Computed values

r2SCAN+D3(BJ) run on AlIn3Se8 [Cm] (remark: doubtful: the cell and its end members may not have kept one structure) finished: enthalpy of mixing ΔH_mix from the C2/m end members InSe2 and AlSe2 = 16.75 meV per atom